{"formula": "α-cristobalite SiO2(101) with a single-silanol density of 4.9 nm⁻²", "case": "reaction O-WF5* + H → O-WF4* + HF (ligand's removal by a hydrogen atom; following O-H* + WF6 → O-WF5* + HF; the grafted W is bonded to one O of the surface), 1.63 nm² cell", "xc": "HSE06-D3(BJ)//r2SCAN+rVV10 with a ωB97M-V cluster correction", "remark": "not checked against measurements", "reaction energy (from the separated reactants to the separated products) [eV]": -1.53, "reaction energy (from the separated reactants to the adsorbed products, before desorption) [eV]": -1.59, "desorption energy of the gaseous product [eV]": 0.06}